First-principles data

Re2NiIr2 [I4/mmm] by DFT (r2SCAN) → cell volume per atom 13.8 A^3/atom